Calculations on BeMgGe₂N₄ (space group Ama2, orthorhombic) with vdW-DF2 yield a directionally averaged hole effective mass (harmonic mean) of 0.942 m_0. With DD-RSH-CAM, we obtain for substitutional Te on the Br site (site 1 of 2) in Cs₄HBr₃ (space group Cmmm, orthorhombic) (x_Te = 8.33%) a calculated energy gap between occupied and unoccupied states of 3.148 eV, a total spin magnetic moment of the cell of 1 μ_B and a maximum spin magnetic moment on a single atom of 0.593 μ_B. With EV93, we obtain for a neutral vacant Ge site (next to 1 Ge, 2 Si and 1 Sn) in SnGe₂Si₁₃ (space group Cm, monoclinic) (cell size N_atoms = 32) a calculated energy gap between occupied and unoccupied states of 0.000 eV. Calculations on Hg₄Se₃S (space group Pm, monoclinic) with rev-vdW-DF2 yield an average volume per atom of 26.7 Å^3/atom. Calculations on Sc8Bi3SbS4 (space group Fmm2) with r²SCAN yield an average volume per atom of 22.4 Å^3/atom. With r²SCAN+SOC, we obtain for a (0001) slab of hafnium germanide HfGe₂ (space group P6₂22, hexagonal) (d_slab = 11.6 Å) a calculated Eg of 0.00 eV. Experiment gives bulk HfGe2 (Cmcm) a band gap of 0 eV (a metal, no gap). With HSE, we obtain for a (010) slab of Au₂GeBi₂ (space group P1̄, triclinic) (d_slab = 6.0 Å) a calculated Eg of 0.00 eV. With HSE, we obtain for the (10-10) surface of Sc2TiB6 (space group P6/mmm) (9.3 Å film) (remark: doubtful: it includes the strain energy of another functional's geometry) a surface formation energy of 3.20 J m-2. Calculations on the (11-20) surface of Ni2In2Bi (space group P3m1) (4.4 Å film) with GGA-PBEsol yield a surface formation energy of 0.71 J m-2. Calculations on a (110) slab of intermetallic Ba₄SrAu (space group P2₁/m, monoclinic) (d_slab = 10.6 Å) with DFT-LDA (remark: doubtful: it includes the strain energy of another functional's geometry) yield a surface formation energy of 0.61 J m-2. Calculations on a (010) slab of In₂PAs (space group Cm, monoclinic) (d_slab = 10.6 Å) with GGA-PBEsol yield an IP of 5.02 eV. Calculations on a (100) slab of lead tin sulfide Pb₂SnS₃ (space group Immm, orthorhombic) (d_slab = 8.3 Å) with TASK yield a calculated Eg of 2.03 eV. With r²SCAN, we obtain for a neutral vacant Sc site (site 2 of 2) in Sc₄GeC₂Bi (space group P6̄m2, hexagonal) (32 atoms per supercell, pure elements as reference) a defect formation energy of 5.42 eV. Calculations on Bi substituting for Sn (site 2 of 2) in SnGeO4 (space group Pmmm) (1 in 6) with HSE (remark: doubtful: it includes the strain energy of another functional's geometry) yield an energy of substitution of 4.27 eV. With HSE, we obtain for the (110) surface of Ti3Ru (space group Fm-3m) (6.6 Å film) a net magnetic moment μ of 0.82 Bohr magnetons per atom. Calculations on a (112̄0) slab of niobium vanadium gallium carbide Nb₃VGa₂C₂ (space group P3m1, trigonal) (d_slab = 6.1 Å) with GGA-PBEsol yield a calculated Eg of 0.00 eV.